Computed values

Formula; Symmetry; Case; Theory; Remark; Result; measured
tetragonal La2ScInO (lanthanum scandium indium oxide); P4/mmm, tetragonal; -; hybrid DFT (HSE06); -; average DOS within approximately ±0.2 eV of the Fermi level 0.707 states/eV per atom; -
MgZrBi; P4/nmm; -; DFT (PBEsol); -; average DOS within approximately ±0.4 eV of the Fermi level 0.415 states/eV per atom; -
orthorhombic CuInSn intermetallic; Ima2, orthorhombic; -; DFT (LDA); -; average DOS within approximately ±0.2 eV of the Fermi level 0.376 states/eV per atom; -
orthorhombic Ta2MoO8 (tantalum molybdenum oxide); Cmm2, orthorhombic; -; DFT (r2SCAN); without LO-TO splitting; highest optical phonon frequency at Γ 969 cm⁻¹; -
monoclinic Ti6NbMoGe4 (titanium niobium molybdenum germanide); C2/m, monoclinic; -; hybrid DFT (HSE06); -; average DOS within approximately ±0.4 eV of the Fermi level 0.576 states/eV per atom; -
LaGaO3; P63/mmc; -; r2SCANh; -; theoretical energy gap 4.10 eV; LaGaO3 (orthorhombic perovskite, Pnma): band gap = 4.4 eV
monoclinic NaO3 (sodium oxide); P2_1, monoclinic; ε_[001] = +0.5%, uniaxial; OFR2; -; average DOS within approximately ±0.2 eV of the Fermi level 1.147 states/eV per atom; -
tetragonal CaCrO4 (calcium chromium oxide); I4_1/amd, tetragonal; -; PET-MAD-S 1.6 (machine-learned potential); -; "orientation-averaged phonon thermal conductivity at 300 K 5.120 W/m·K; κph(300 K) perpendicular to the c axis 4.306 W/m·K; lattice thermal conductivity κL along c at 300 K 6.747 W/m·K; isotopically pure lattice thermal conductivity κ_pure at 300 K, averaged over x, y and z 5.141 W/m·K"; -
tetragonal KCaBN2; I-4m2, tetragonal; -; DFT (r2SCAN); -; theoretical energy gap 1.62 eV; -
Si3GeO8; P1; -; hybrid DFT (HSE06); -; atomic volume 15.7 Å³ per atom; -
orthorhombic Rb2Na2Mg3ZnAs4; Fmm2, orthorhombic; -; DFT (r2SCAN); -; atomic volume 26.4 Å³ per atom; -
triclinic KSnAlF6 (potassium tin aluminum fluoride); P1, triclinic; -; hybrid DFT (HSE06); -; theoretical energy gap 5.91 eV; -
orthorhombic Zr3Mo intermetallic; Immm, orthorhombic; -; DFT (PBEsol); -; atomic volume 20.2 Å³ per atom; -
trigonal Ge2SnS2Te; P3m1, trigonal; -; rev-vdW-DF2; -; atomic volume 25.2 Å³ per atom; -
hexagonal MgRuAs (magnesium ruthenium arsenide); P-62m, hexagonal; -; MACE-MPA-0 (machine-learned potential); without LO-TO splitting; highest optical phonon frequency at Γ 259 cm⁻¹; -
rhombohedral HgZn3Se2Te2; R3m, rhombohedral; -; hybrid DFT (HSE06); -; electron effective mass m* 0.09 mₑ; -
C15 TiCo2; -; +1% isotropic strain within the (110) plane; PET-MAD-S 1.6 (machine-learned potential); -; "ΔE vs. the undeformed cell 2.621 meV/atom; average in-plane stress (tensile positive) 3.463 GPa"; -
TiV2C2N; C2; -; vdW-DF-cx; doubtful: it includes the strain energy of another functional's geometry; formation energy referenced to the Immm phases of Ti3C2N and V3C2N 11.36 meV/atom; -
monoclinic Pb3CdSe4 (lead cadmium selenide); C2/m, monoclinic; -; TASK; doubtful; electron effective mass m* 0.21 mₑ; -
epsilon-Co3N; -; -0.75% isotropic strain within the (11-20) plane; MS1; -; magnetic moment 0.78 μB/atom; -
hexagonal Y3Au2CuAl3 intermetallic; P-62m, hexagonal; -; DFT (r2SCAN); -; average DOS within approximately ±0.2 eV of the Fermi level 0.428 states/eV per atom; -
orthorhombic Hf3C (hafnium carbide); Immm, orthorhombic; lattice fixed to that of Ti3C; DFT (PBEsol); -; lowest Γ-point phonon frequency excluding acoustic modes (imaginary reported as negative) 115.2 cm⁻¹; -
Cs2N3I; P4/mbm; -; DFT (r2SCAN); without LO-TO splitting; highest optical phonon frequency at Γ 2170 cm⁻¹; -
cubic LiPd2H (lithium palladium hydride); Fd-3m, cubic; -; rSCAN; -; theoretical energy gap 0.00 eV; -